DFT results

| Crystal | Case | Functional | Remark | Result |
|---|---|---|---|---|
| α-cristobalite SiO2(101) with 4.9 single silanols per nm² | etch step (*O)3SiCl + HCl(g) → (*O)2SiCl2 + *OH (HCl breaking the Si-O back bond), 1.63 nm² cell | r2SCAN+rVV10 | not checked against measurements | adsorption energy E_ads before reaction (negative = exothermic) -0.35 eV; energy of the product state with respect to the non-interacting reactants 0.88 eV; reaction energy from separated reactants to product at the most favorable site found 0.08 eV |
| TiCl4 adsorbed on bare Ni(100) | coverage 1.04 per nm², intact | rev-vdW-DF2 | the same calculation in r2SCAN+rVV10 missed its lab check | electronic adsorption energy ΔE_ads, exothermic negative -2.70 eV |
| amorphous ternary oxide containing indium and gallium in a mole ratio of 1 to 1 | In atom (neighbours O at 2.02, 2.07 and 2.16 Å; nearest metal In at 3.12 Å; 2.83 Å from the defect) with the most spin in its sphere at interstitial H (charge 0; as a hydroxyl; nearest metals Ga at 2.4 Å, Ga at 2.6 Å, In at 2.7 Å, In at 2.8 Å and Ga at 2.8 Å) | LAK on r2SCAN geometries | a learned potential made the glass; this form is never the stable one in HSE06 | site-projected s spin magnetisation (PAW sphere) 0.159 electrons; p contribution to the atom's net spin in its projector augmented-wave (PAW) sphere 0.120 electrons; n_d↑ − n_d↓ in the atom's PAW sphere -0.004 electrons |
| Hf(NH)I2(a) → HfI2(a) + NH(a), HfN(100), Hf/N termination | - | rev-vdW-DF2 | this method missed its lab check; the program warned about an electronic state | energy barrier for the surface reaction from the adsorbed initial state 2.19 eV |
| dissociation of adsorbed CH2CCH2 into adsorbed CH2CCH and H on Cu(111) | - | optB88-vdW//rev-vdW-DF2 | the same calculation in rev-vdW-DF2 missed its lab check | energy barrier for the surface reaction from the adsorbed initial state 1.19 eV; TS energy vs. gas-phase reactant 0.61 eV |
| Cl + I system (two neutral atoms in free space) | unrestricted formalism, lowest electronic state obtained | scalar-relativistic ωB97M-V | unlike r2SCAN's | net unpaired electron count at an internuclear distance of 0.9 Å 0.00 |
| gaseous CF3COMe | name: 1,1,1-trifluoroacetone | CCSD(T)//ωB97X-D3(BJ) | - | vertical IE 11.00 eV; adiabatic ionisation energy 10.60 eV; adiabatic electron affinity 0.09 eV |
| hydrogenated amorphous silicon nitride (SiN:H) with 20% H (modelled as Si44N62H26) | one NO molecule, at one cell's bottleneck, in a ring of 8 Si and 8 N atoms, centred 1.18 Å from the nearest atom of the undisturbed glass, closest contact N to N 1.94 Å | transition-state theory on r2SCAN+rVV10 | not checked against measurements; the glass is a bond-switching model; the search can miss sites where the gas takes an electron or reacts; for the intact gas, which may also react with the glass; the gas is partly an ion, which semilocal DFT favours; uncertain by an order of magnitude or more; a real film may be far more permeable | log₁₀ gas permeability in mol·m/(m²·s·Pa), that cell, dilute limit, 25 °C -38.8; log₁₀ gas permeability in mol·m/(m²·s·Pa), that cell, dilute limit, 200 °C -30.5; log₁₀ gas permeability in mol·m/(m²·s·Pa), that cell, dilute limit, 400 °C -26.2 |
| Be + Cu system (two neutral atoms in free space) | collision: head-on, energy: CM frame, electronic state: lowest found | scalar-relativistic LDA | not checked against measurements | minimum internuclear distance at a collision energy of 1000 eV 0.2943 Å; minimum internuclear distance at a collision energy of 3000 eV 0.1791 Å |
| gas-phase dissociation SiH2(NMe2)2 → SiH(NMe2)2 + H | - | B2GP-PLYP-D3(BJ)//ωB97X-D3(BJ) | not checked against measurements | D_0 3.84 eV |
| bare monoclinic ZrO2(-111) | ordered monolayer of the thiol C12H10S (R-SH → RS* + H*, R = biphenyl-4-yl, H* on a surface anion) | rev-vdW-DF2 | not checked against measurements; a small difference, which magnifies errors; at one density or more, protons moved, so the layer isn't quite the equation's product | reaction energy per additional molecule as coverage goes from 2.25 to 4.51 nm⁻² (negative if favourable) -1.0 eV |
| gaseous GaH3(OMe2) | name: (dimethyl ether)trihydridogallium | PBE0-D3(BJ)//ωB97X-D3(BJ) | not checked against measurements; the ion is at best metastable; a dipole-bound anion wouldn't show in this basis | EA (adiabatic, anion made up of loosely associated fragments) -0.04 eV |